Simulation summary

With HSE, we obtain for Fe2PdBr6Cl2 (P-3) a calculated band gap Eg of 2.06 eV. With r²SCAN+rVV10, we obtain for SrMgBiF (P4/nmm) a bulk modulus divided by modulus of rigidity of 1.67, a longitudinal acoustic velocity of 3.71 km s⁻¹, a transverse sound velocity of 2.14 km s⁻¹, an average sound velocity of 2.38 km s⁻¹, a θD of 246 K and a theoretical minimum κL of 0.54 W/m-K. Calculations on Ag3Mg (P6_3/mmc) with r²SCAN yield an average Bader charge of Mg of 1.58 e and an average Bader charge of Ag of -0.53 e. Calculations on Cl7Mo3S (P3m1) with r²SCAN+U+rVV10 yield an average Bader charge of Mo of 1.66 e, an average Bader charge of S of -0.82 e and an average Bader charge of Cl of -0.59 e. Calculations on UCoAl (P-62m) with r²SCAN yield an occupation n_6d per U atom of 3.1, a mean energy of the filled uranium 6d states measured from the Fermi level of -2.65 eV, an occupation n_5f per U atom of 2.9, a mean energy of the filled uranium 5f states measured from the Fermi level of -0.92 eV, an occupation n_3d per Co atom of 7.8 and a mean energy of the filled cobalt 3d states measured from the Fermi level of -2.01 eV. With r²SCAN, we obtain for InSc7 (Fm-3m) an ε2^inter(3 eV) of 9.4 and an ε2^inter(5 eV) of 6.3. Calculations on BaGdSi4N7 (P63mc) with r²SCAN yield an occupation n_5p per Ba atom of 5.9, a centroid of the occupied Ba 5p PDOS (E_VBM = 0) of -11.51 eV, an occupation n_5d per Gd atom of 1.4, a centroid of the occupied Gd 5d PDOS (E_VBM = 0) of -3.11 eV, an occupation n_4f per Gd atom of 7.1 and a centroid of the occupied Gd 4f PDOS (E_VBM = 0) of -2.76 eV. With r²SCAN+rVV10, we obtain for Br4F2K2Re (C2/m) a net magnetic moment μ of 0.00 μB/atom.